{"formula": "Li₄ScMn₃O₈", "sg": "C2/m, no. 12", "xc": "PBE+U", "atomic volume [Å³ per atom]": 9.7}
{"formula": "ordered Hf₀.₅Ti₀.₅VO₄", "sg": "Imm2, no. 44", "case": "+1.6% biaxial strain in the (001) plane", "xc": "LDA", "atomic volume [Å³ per atom]": 10.5}
{"formula": "ordered In₀.₅Ga₀.₅S₀.₅Se₀.₅", "sg": "P3m1, no. 156", "case": "+1.2% biaxial strain in the (0001) plane", "xc": "PBE+D3(BJ)", "lattice strain Δd/d0 of the (0001) planes [%]": -0.816}
{"formula": "AgSn₃", "sg": "Cmmm, no. 65", "xc": "PBE", "electronic density of states near the Fermi level (within about 0.2 eV) [states/eV per atom]": 0.427, "average electron speed at the Fermi level [10⁵ m/s]": 8.964}